{"formula": "K2NaLiCu4Se4", "sg": "No. 12", "xc": "r²SCAN", "remark": "doubtful: the cell and its end members may not have kept one structure", "excess enthalpy over a mechanical mixture of P-3m1 KNaCu2Se2 and P-3m1 KLiCu2Se2 [meV/atom]": 9.857}